{"formula": "BiFeSrPbO6", "sg": "F-43m", "case": "at 3 GPa", "xc": "PBEsol", "remark": "not the ground state; doubtful", "mean density of states in a window of roughly ±0.2 eV centred on EF [states/eV per atom]": 0.256, "DOS spin polarization near EF [%]": -82.26}
{"formula": "FeB-type TiSi", "xc": "PBE", "mean density of states in a window of roughly ±0.2 eV centred on EF [states/eV per atom]": 0.313}
{"formula": "NbBiP2I2", "sg": "P2/m", "xc": "PBE+D3(BJ)", "mean density of states in a window of roughly ±0.2 eV centred on EF [states/eV per atom]": 0.462}
{"formula": "WNbSe2Te2", "sg": "P3m1", "case": "(0001) plane strained biaxially by -2%", "xc": "PBE+D3(BJ)", "mean density of states in a window of roughly ±0.2 eV centred on EF [states/eV per atom]": 0.688, "strain energy Es [meV per atom]": 10.87, "⟨σ∥⟩ (tension positive) [GPa]": -3.603}
{"formula": "VSe2", "case": "sheet, on the lattice of VS2", "xc": "PW91", "remark": "doubtful", "mean density of states in a window of roughly ±0.2 eV centred on EF [states/eV per atom]": 0.761}
{"formula": "Co3Ni3Cu2", "sg": "Pmm2", "xc": "PBEsol", "mean density of states in a window of roughly ±0.2 eV centred on EF [states/eV per atom]": 1.089, "DOS spin polarization near EF [%]": -68.01, "highest spin magnetic moment among all atomic sites [Bohr magnetons]": 1.644}
{"formula": "CrTiNbN3", "sg": "P3m1", "case": "-3% biaxial strain in the (0001) plane", "xc": "optB88-vdW", "mean density of states in a window of roughly ±0.2 eV centred on EF [states/eV per atom]": 0.408, "DOS spin polarization near EF [%]": -2.75, "highest spin magnetic moment among all atomic sites [Bohr magnetons]": 2.165}
{"formula": "costibite CoSbS", "case": "at 7.5 GPa", "xc": "LDA", "mean density of states in a window of roughly ±0.2 eV centred on EF [states/eV per atom]": 0.165}